Calculations on the gas-phase formation of Sc(CH3O)Cl2 and HCl from ScCl3 and CH3OH by protonolysis with collision-limit rate theory on ωB97M-V//ωB97X-D3(BJ) (remark: this method missed its lab check on rates; no saddle was found, and the real rate may be far lower; the pair may be trapped as a complex) yield a log10 rate constant (upper bound, cm3 molecule-1 s-1, 100 °C, high-P limit) of -10.3, a log10 rate constant (upper bound, cm3 molecule-1 s-1, 200 °C, high-P limit) of -10.0, a log10 rate constant (upper bound, cm3 molecule-1 s-1, 300 °C, high-P limit) of -9.9 and a log10 rate constant (upper bound, cm3 molecule-1 s-1, 400 °C, high-P limit) of -9.8.

Calculations on gaseous NH2 (name: amino radical) with ωB97M-V//ωB97X-D3(BJ) yield an E(cation, optimized) − E(cation, neutral geometry) of -0.90 eV and a ΔE for anion relaxation from the neutral equilibrium structure of 0.00 eV.

Calculations on gaseous MoHF2 (name: difluorohydridomolybdenum) with ωB97X-D3(BJ) yield a harmonic normal-mode frequency no. 1 of 6 counted from the lowest of 113 cm-1, a harmonic normal-mode frequency no. 2 of 6 counted from the lowest of 171 cm-1, a harmonic normal-mode frequency no. 3 of 6 counted from the lowest of 585 cm-1, a harmonic normal-mode frequency no. 4 of 6 counted from the lowest of 683 cm-1, a harmonic normal-mode frequency no. 5 of 6 counted from the lowest of 723 cm-1 and a harmonic normal-mode frequency no. 6 of 6 counted from the lowest of 1915 cm-1.

With HSE06-D3//r2SCAN+rVV10, we obtain for NF3 on H-terminated Si0.5Ge0.5(100)-(2×1), with one H per dimer atom (coverage 0.82 per nm², intact) (remark: not checked against measurements; one random arrangement of the alloy; at best metastable, as a reacted form is lower in r2SCAN+rVV10) an energy of adsorption, negative when adsorption is favorable of -0.12 eV.

Calculations on the gas-phase bond fission of MoHF2 yielding MoF2 + H with B2GP-PLYP-D3(BJ)//ωB97X-D3(BJ) (remark: not checked against measurements) yield a ΔE_diss(0 K) of 2.61 eV.

With HSE06-D3(BJ)//r2SCAN+rVV10 with a CCSD(T) cluster correction, we obtain for the etch step (*N)2(*NH)SiCl + HF(g) + HF(g) → (*N)2(*NH)SiF + HCl(g) + HF(g) (HF replacing Cl, with a second HF as the proton's relay) on (0001)-oriented β-Si3N4 capped with Cl and NH at respective areal densities of 6.0 and 6.0 per nm² (1.50 nm² cell) (remark: r2SCAN+rVV10 missed its lab check on barriers) a ΔE‡ relative to the adsorbed reactants of 1.95 eV, a TS energy relative to isolated reactants of 1.47 eV and a reverse barrier height measured from the adsorbed product state of 2.45 eV.

With harmonic transition-state theory on rev-vdW-DF2, we obtain for the reaction PF3* → PF2* + F* on Si-terminated IrSi(011) (axes b < a < c) (remark: this method missed its lab check on barriers) a log10 of the forward rate coefficient in s⁻¹ at 200 °C of 8.4, a log10 of the forward rate coefficient in s⁻¹ at 300 °C of 9.0, a log10 of the forward rate coefficient in s⁻¹ at 400 °C of 9.5, a log10 of the backward rate constant in site⁻¹ s⁻¹ at 300 °C and unit coverages of -1.1 and a log10 of the reactive sticking coefficient at 300 °C of 0.0.

With r2SCAN meta-GGA, we obtain for an O atom (bonded to 2 In, 1 Ga and 1 Zn; 3.51 Å from the defect) at an O vacancy (charge 0; the missing O was bonded to 3 In and 1 Zn; nearest metals Zn at 1.7 Å, In at 2.1 Å, In at 2.1 Å, In at 2.6 Å and In at 3.5 Å) in In-Ga-Zn oxide (amorphous, 2:1:1 metal atomic ratio) (remark: such values missed their lab check; a learned potential made the glass) a ¹⁷O quadrupolar coupling constant C_Q of 3.32 MHz and an asymmetry parameter η of the electric field gradient tensor of 0.54.

With r2SCAN ΔSCF, we obtain for S on Si's site next to Te on Si's site in diamond cubic Si (Fd-3m) (charge +2, atom: Si with 1 S at 2.28 Å and 3 Si at 2.33 to 2.37 Å, 2.3 Å from the defect) (remark: such values missed their lab check; one k-point can split like atoms by about 0.3 eV; the frozen core may make Si's shifts 10 to 20% too large) a ΔBE(Si 2p) vs. defect-free bulk of 1.41 eV, a Si 2p BE shift due to initial-state effects, relative to the perfect lattice of 1.40 eV and a final-state relaxation contribution to the Si 2p BE shift from the perfect-lattice value of 0.01 eV.

With r2SCAN+rVV10, we obtain for Al a relative change in optimized cell volume vs. vdW-DF2-B86R (rev-vdW-DF2) of -4.0 %.

With PBE0-D3(BJ)//ωB97X-D3(BJ), we obtain for the gas-phase silylation Pt(MeCp)(CH3)3 + SiH4 → Pt(SiH3)(CH3)3 + MeCpH (MeCpH: 1-methylcyclopentadiene) (remark: not checked against measurements) a Δ‡H at 298 K (singlet PES, referenced to separated reactants) of 116.5 kJ mol⁻¹.

With HSE06 hybrid DFT, we obtain for the carbon interstitial (C_i) in Ge (at the measured lattice, charge 0, Cs symmetry, local vibrational mode: the highest of 3, mainly a stretch of Ge-C) (remark: the ground state's spin is unsure) a harmonic wavenumber for a supercell of 64 lattice sites with single-k-point sampling of 775 cm-1.

With RPBE//rev-vdW-DF2, we obtain for the reaction CH3N(C)CH2CCH* → CH3N(C)CH2C* + CH* on Ni(111) an E_TS − E_IS, with the adsorbed reactant as initial state of 1.22 eV.

With LC-ωPBE, we obtain for an N dangling bond (backed by three Ga) near the interface of Si3N4 on the polar faces of Al0.25Ga0.75N (0.9 Å into the Al0.25Ga0.75N from interface 2, the N face, (000-1), of Al0.25Ga0.75N against Si3N4, total charge 0, reaction: N• + H2 → N-H + H) (remark: one path at one site in one model; the released atom ends up bonded, not free; not checked against measurements) an apparent activation energy relative to the separated neutral dangling bond and gas-phase H2 of 0.87 eV, an energy of the reaction-path end point relative to the neutral dangling bond and H2 at infinite separation of -0.34 eV and a reaction energy for infinitely separated reactants and products of -0.36 eV.

With r2SCAN meta-GGA, we obtain for an O atom (bonded to 1 In and 3 Zn; 3.35 Å from the defect) at an O vacancy holding two H (charge +2; as one H on metal and a hydroxyl; the missing O was bonded to 2 In and 1 Zn; nearest metals In at 2.1 Å, In at 2.1 Å, Zn at 2.6 Å, Zn at 3.6 Å and Zn at 3.6 Å) in a-InGaZnO4 at a low density of 5.53 g/cm³ (remark: such values missed their lab check; a learned potential made the glass; the sign means little, as η is near 1) a ¹⁷O quadrupolar coupling constant C_Q of 2.77 MHz and an asymmetry parameter η of the electric field gradient tensor of 0.98.

With ωB97X-D3(BJ), we obtain for gaseous GeMe(NH2) (name: amido(methyl)germanium) a net Hirshfeld charge on the Ge atom of 0.23 e, a total Hirshfeld charge of the methyl group of -0.14 e and a Hirshfeld group charge q(NH2) of the amido ligand of -0.09 e.

With r2SCAN meta-GGA, we obtain for C on Si's site next to S on O's site in α-quartz SiO2 (P3221) (charge +1, C1 symmetry, local vibrational mode: the highest of 2, mainly a stretch of O-C) a fraction of the mode's kinetic energy localized on the defect's C atom of 0.66, a fraction of the mode's kinetic energy on one O atom 1.28 Å from the defect C atom of 0.22, a fraction of the mode's kinetic energy on one O atom 1.29 Å from the defect C atom of 0.05 and a vibration angle of the defect's C atom with respect to the c-axis of 45 degrees.

With r2SCAN+rVV10, we obtain for the reaction C5H5* + H* → CpH (ligand's removal by adsorbed hydrogen; following CpH → C5H5* + H*) on W(110) surface, no adsorbates or surface termination groups (1.13 nm² cell) (remark: not checked against measurements) a reaction barrier of 0.95 eV, an activation energy of the reverse reaction starting from the adsorbed products of 0.15 eV and an effective energy barrier including the desorption step (largest climb from any state to any later state) of 3.69 eV.

With LAK, we obtain for LuPt2Si (Pnma) (r2SCAN structure, axes c < b < a) a ρλ along the a axis at constant λ of 36.0 ×10⁻¹⁶ Ω m², a ρλ along the b axis at constant λ of 18.8 ×10⁻¹⁶ Ω m², a c-axis ρ₀λ figure of merit in the constant-mean-free-path approximation of 18.1 ×10⁻¹⁶ Ω m² and a resistivity × mean free path (constant MFP, based on direction-averaged conductivity) of 22.0 ×10⁻¹⁶ Ω m².

With PBEsol + Landauer transport, we obtain for the hcp Ru(0001) / Mo-terminated A15 Mo3Al(001) junction (listed from the bottom up, matched at 15:4 surface cells, strained by up to 1.7%, each crystal's close-packed rows turned from the last one's by 14°) (remark: the same calculation in r2SCAN missed its lab check on sharp joins of pure metals; an idealized interface; a lower structure may exist) a resistance-area product of 1.76 fΩ m², a 1 − T̄ for electrons incident from the lower Ru (T̄ = mean transmission probability) of 79.9 %, a mean reflection probability, electrons incident from upper Mo3Al of 37.8 % and a Landauer conductance per unit cross-sectional area of 0.3351 ×10¹⁵ S/m².

Calculations on the reaction Al(CH3CH(CH2)CH3)3I* → Al(CH3CH(CH2)CH3)2I* + CH3CH(CH2)CH3* on Al-terminated γ-TiAl(110) with harmonic transition-state theory on rev-vdW-DF2 (remark: this method missed its lab check on barriers) yield a log10 of the forward rate coefficient in s⁻¹ at 200 °C of 7.3, a log10 of the forward rate coefficient in s⁻¹ at 300 °C of 8.2, a log10 of the forward rate coefficient in s⁻¹ at 400 °C of 8.8 and a log10 of the backward rate constant in site⁻¹ s⁻¹ at 300 °C and unit coverages of 5.5.

Calculations on an O atom (bonded to 2 In and 2 Zn; 3.22 Å from the defect) at an O vacancy holding one H (charge -1; as H on metal; the missing O was bonded to 1 Ga and 2 Zn; nearest metals Zn at 2.0 Å, Zn at 2.0 Å, Ga at 2.1 Å, In at 2.6 Å and Ga at 3.3 Å) in In-Ga-Zn oxide (amorphous, 5:1:3 metal atomic ratio) with r2SCAN meta-GGA (remark: not checked against measurements; a learned potential made the glass; metals trap two of the electrons, and in HSE06 such forms are almost never as stable as charge +1; without the cell's charged background, about 0.2 eV higher per unit of positive charge; with the core hole its sign may differ) yield an initial-state oxygen 1s core-electron binding energy minus its mean value in the film without defects of 0.08 eV and a defect-induced initial-state shift in the O 1s binding energy of the same atom of 0.08 eV.

With optB88-vdW//rev-vdW-DF2, we obtain for the (100) surface of HfSi (Pnma) (outer planes as cut: Si/Hf/Hf/Si at depths of 0.0/0.9/1.9/2.8 Å, axes: 6.9 × 3.8 × 5.2 Å) (remark: not checked against measurements) a γ_surf of 2.50 J/m².

Calculations on vacancy-mediated migration of copper in cubic Al3Sc (#221) (on Al's site, paired with a vacancy of Al, rich limits set by the pure elements or spontaneous vacancies, ignoring other compounds) with optB86b-vdW on r2SCAN geometries (remark: the same calculation in r2SCAN missed its lab check; diffusion in real samples may be far faster) yield an activation energy of diffusion with equilibrium vacancies, Al-rich of 2.58 eV and an activation energy of diffusion with equilibrium vacancies, Sc-rich of 1.94 eV.

With r2SCAN+rVV10, we obtain for a short-circuited SrRuO3/PbTiO3/SrRuO3 (001) capacitor with a tetragonal P4mm film and RuO2-terminated electrodes (25 cation planes thick, ending in PbO, cubic perovskite SrRuO3 strained to fit the film, abrupt single-domain model, planes counted from the interface that the polarization points away from) (remark: not checked against measurements) an out-of-plane polar cation–anion displacement δ_z in cation plane 7 of 0.37 Å, an out-of-plane polar cation–anion displacement δ_z in cation plane 8 of 0.28 Å, an out-of-plane polar cation–anion displacement δ_z in cation plane 9 of 0.37 Å, an out-of-plane polar cation–anion displacement δ_z in cation plane 10 of 0.28 Å, an out-of-plane polar cation–anion displacement δ_z in cation plane 11 of 0.37 Å and an out-of-plane polar cation–anion displacement δ_z in cation plane 12 of 0.28 Å.

Calculations on HfCl4 adsorbed on a full inhibitor layer of ethanol (bound by EtOH → C2H5O* + H*; 5.1 per nm²) on clean TiSi2(001) with the C54 structure (1.57 nm² cell) with optB88-vdW//r2SCAN+rVV10 (remark: not checked against measurements; the slab has a lower form) yield a molecular adsorption energy (negative if bound) of -0.47 eV.

With r2SCAN+rVV10, we obtain for a full inhibitor layer of octylphosphonic acid (bound by OctPO3H2 → PC8H18O3* + ½ H2) on bare Cu(111) (1.48 nm² cell, 5.4 molecules per nm²) a maximum opening diameter after the weakest-bound molecule is lost of 0.4 Å, a θ_vdW of 1, a largest opening diameter of 0.0 Å and an average height of each molecule's highest atom above the surface of 13.2 Å.

Calculations on CN* → C* + N* on the Si-terminated (111) surface of CoSi2 with RPBE//rev-vdW-DF2 (remark: a much lower path may exist) yield an E_TS − E_IS, with the adsorbed reactant as initial state of 2.37 eV.

Calculations on Na dissolved in hexagonal Si3Ti5 (#193) (rich limits set by the pure elements or spontaneous vacancies, ignoring other compounds) with optB86b-vdW on r2SCAN geometries (remark: the same calculation in r2SCAN missed its lab check) yield an activation energy for Ti-vacancy-mediated diffusion at equilibrium under Ti-rich conditions, referenced to the most stable site of 5.36 eV and a Si-rich equilibrium activation enthalpy of diffusion via V_Ti, with its most stable site as the zero of energy of 4.12 eV.

With HSE06 hybrid DFT, we obtain for monoclinic (P21/c) ZrO2 with Al on 12.5% of the cation sites and W on 6.25% of the cation sites (stress-free, one quasi-random Zr26Al4W2O64 cell) (remark: not checked against measurements) a computed energy gap (counting any defect levels) of 4.21 eV.

With PBEsol ΔSCF on r2SCAN geometries, we obtain for a sulfur substitutional on oxygen complexed with an oxygen monovacancy (S_O–V_O) in monoclinic HfO2 (charge 0, on the O site with 3 Hf at 2.04 to 2.14 Å, atom: Hf with 5 O at 2.03 to 2.32 Å and 1 S at 2.36 Å, 2.2 Å from the defect) (remark: such values missed their lab check, which had only other elements; the frozen core may make Hf's shifts 10 to 20% too large) a ΔBE(Hf 4f) vs. defect-free bulk of -0.93 eV.

Calculations on Y on Pd's site in free-standing monolayer PdSe2 (pentagonal) with rev-vdW-DF2 (remark: not checked against measurements) yield a formation energy when neutral (from hcp Y and fcc Pd) of -1.81 eV.